When ordered Ta0.8Nb0.2C in I4/m, tetragonal is calculated with r2SCAN, the formation energy is -0.68 eV/atom.
We ran VASP (PBE+U) on Hg in 400 nm of Ga16In20N36, doped to 1e18 cm⁻³ and found that its level above the valence edge is 0.6714 eV, its log10 of the SRH lifetime is -9.27 s and its open-circuit voltage is 1.05 V.
We ran r²SCAN, with faces that a learned potential relaxed and DFT didn't on rutile magnesium fluoride in P4_2/mnm, tetragonal and found that its formation energy of a 5 nm particle, from slabs that a learned potential relaxed and DFT didn't is -3.760 eV per atom.
When BaY2Ga6 in P6/mmm, hexagonal is calculated with PBE, the formation energy is -0.59 eV/atom.
We ran HSE06 on CsZr2P3 in P-3m1, trigonal and found that its theoretical band gap is 0.00 eV.
When Cl|Si3|H at −2.1% strain with 20×10¹² holes per cm² is calculated with r2SCAN, the Stark shift of the gap is 16 meV.
We ran PBE on the (0001) face of LaAl2Ge2 in P-3m1, trigonal and found that its work function is 4.23 eV.
When LaRu2B2 in Fddd is calculated with PBE, the net magnetic moment is 0.00 μB/atom.